DFT results

3C-SiC [F-43m], Cl on C's site, charge +3, no free-carrier scattering, 1e20 defects/cm³
functional: PBEsol (partly with r2SCAN force constants) + T-matrix and Boltzmann transport
remark: the same calculation in r2SCAN missed its lab check on dopants that give free carriers; the defect's scattering is probably a little low; may not be converged in the phonon mesh; from a small supercell, whose images affect the defect strongly
relative reduction in κph (300 K): 51 %
1/κ_defective − 1/κ_pristine at 300 K: 2.2 m K/kW

sapphire (aluminum(III) oxide), Ge atom occupying an Al lattice site (Ge_Al), charge -3, Ge relaxed off the site, no free-carrier scattering, 1e20 defects/cm³, averaged over directions
functional: r2SCAN + T-matrix and Boltzmann transport
remark: this method missed its lab check on dopants that give free carriers; the defect's scattering is probably a little low; may not be converged in the phonon mesh
relative reduction in κph (300 K): 43 %
1/κ_defective − 1/κ_pristine at 300 K: 19 m K/kW

ZnInGaO4 (IGZO) [R3m, #160], B atom occupying a Ga lattice site (B_Ga), ordered model, neutral, 1e20 defects/cm³, averaged over directions
functional: HSE06 (partly with r2SCAN force constants) + T-matrix and Boltzmann transport
remark: the same calculation in r2SCAN missed its lab check; the real, disordered material conducts heat much less well; probably a little high, from the phonon mesh
relative reduction in κph (300 K): 17 %
1/κ_defective − 1/κ_pristine at 300 K: 8.1 m K/kW

cubic diamond (carbon), substitutional vanadium impurity, charge +1, V relaxed off the site, no free-carrier scattering, 1e20 defects/cm³
functional: r2SCAN + T-matrix and Boltzmann transport
remark: this method missed its lab check on dopants that give free carriers
relative reduction in κph (300 K): 76 %
1/κ_defective − 1/κ_pristine at 300 K: 1.3 m K/kW

c-boron nitride, Si atom occupying a N lattice site (Si_N), charge -1, no free-carrier scattering, 1e20 defects/cm³
functional: PBEsol (partly with r2SCAN force constants) + T-matrix and Boltzmann transport
remark: the same calculation in r2SCAN missed its lab check on dopants that give free carriers; the defect's scattering is probably a little low
relative reduction in κph (300 K): 44 %
1/κ_defective − 1/κ_pristine at 300 K: 0.89 m K/kW

zinc-blende GaAs [F-43m], S on As's site, charge +1, no free-carrier scattering, 1e20 defects/cm³
functional: PBEsol (partly with r2SCAN force constants) + T-matrix and Boltzmann transport
remark: the same calculation in r2SCAN missed its lab check on dopants that give free carriers; the defect's scattering is probably a little low
relative reduction in κph (300 K): 13 %
1/κ_defective − 1/κ_pristine at 300 K: 4.2 m K/kW

c-boron monoarsenide, Mo atom occupying a B lattice site (Mo_B), charge +1, 2 unpaired electrons, no free-carrier scattering, 1e20 defects/cm³
functional: r2SCAN + T-matrix and Boltzmann transport
remark: this method missed its lab check on dopants that give free carriers; leaves out scattering by the defect's spin or reorientation
relative reduction in κph (300 K): 92 %
1/κ_defective − 1/κ_pristine at 300 K: 7.9 m K/kW

beta-trisilicon tetranitride, In atom occupying a Si lattice site (In_Si), charge -1, no free-carrier scattering, 1e20 defects/cm³, averaged over directions
functional: r2SCAN + T-matrix and Boltzmann transport
remark: this method missed its lab check on dopants that give free carriers; the defect's scattering is probably a little low; may not be converged in the phonon mesh; this method makes the pure crystal's conductivity far too high; a defect's relative effect may be much too large
relative reduction in κph (300 K): 69 %

alpha-germanium, substitutional Y impurity (Y_Ge), charge +1, Y relaxed off the site, no free-carrier scattering, 1e20 defects/cm³
functional: HSE06 (partly with r2SCAN force constants) + T-matrix and Boltzmann transport
remark: the same calculation in r2SCAN missed its lab check on dopants that give free carriers; from a small supercell, whose images affect the defect strongly; rough, as an atom is too loosely held to be harmonic
relative reduction in κph (300 K): 65 %
1/κ_defective − 1/κ_pristine at 300 K: 28 m K/kW

MgO [Fm-3m], P on O's site, charge -1, no free-carrier scattering, 1e20 defects/cm³
functional: HSE06 (partly with r2SCAN force constants) + T-matrix and Boltzmann transport
remark: the same calculation in r2SCAN missed its lab check on dopants that give free carriers; the defect's scattering is probably a little low
relative reduction in κph (300 K): 29 %
1/κ_defective − 1/κ_pristine at 300 K: 7.3 m K/kW

zinc-blende gallium monophosphide [F-43m, #216], Cl atom occupying a P lattice site (Cl_P), charge +2, no free-carrier scattering, 1e20 defects/cm³
functional: r2SCAN + T-matrix and Boltzmann transport
remark: this method missed its lab check on dopants that give free carriers; the defect's scattering is probably a little low
relative reduction in κph (300 K): 65 %
1/κ_defective − 1/κ_pristine at 300 K: 18 m K/kW

cubic diindium trioxide, vacant In lattice site, S6-symmetric In site, charge -3, no free-carrier scattering, 1e20 defects/cm³
functional: r2SCAN + T-matrix and Boltzmann transport
remark: this method missed its lab check on dopants that give free carriers; the defect's scattering is probably a little low; a lower structure may have been missed; this charge state may not be the stable one
relative reduction in κph (300 K): 31 %
1/κ_defective − 1/κ_pristine at 300 K: 34 m K/kW

zinc-blende Ge0.5Si0.5, Ni atom occupying a Si lattice site (Ni_Si), ordered model, neutral, 1e20 defects/cm³
functional: r2SCAN + T-matrix and Boltzmann transport
remark: this method missed its lab check; rough, as its electronic state depends on the k-points; the real, disordered material conducts heat much less well
relative reduction in κph (300 K): 83 %
1/κ_defective − 1/κ_pristine at 300 K: 38 m K/kW

zinc-blende InAs [F-43m], Al on In's site, neutral, 1e20 defects/cm³
functional: PBEsol (partly with r2SCAN force constants) + T-matrix and Boltzmann transport
remark: the same calculation in r2SCAN missed its lab check; the host's gap nearly or wholly closes in this functional
relative reduction in κph (300 K): 23 %
1/κ_defective − 1/κ_pristine at 300 K: 14 m K/kW

diamond cubic Si [Fd-3m], interstitial W, neutral, 1e20 defects/cm³
functional: PBEsol (partly with r2SCAN force constants) + T-matrix and Boltzmann transport
remark: the same calculation in r2SCAN missed its lab check; from a small supercell, whose images affect the defect strongly
relative reduction in κph (300 K): 69 %
1/κ_defective − 1/κ_pristine at 300 K: 17 m K/kW

wurtzite AlN [P63mc], As on Al's site, charge -2, As relaxed off the site, no free-carrier scattering, 1e20 defects/cm³, averaged over directions
functional: PBEsol (partly with r2SCAN force constants) + T-matrix and Boltzmann transport
remark: the same calculation in r2SCAN missed its lab check on dopants that give free carriers; the defect's scattering is probably a little low; from a small supercell, whose images affect the defect strongly
relative reduction in κph (300 K): 74 %
1/κ_defective − 1/κ_pristine at 300 K: 9.0 m K/kW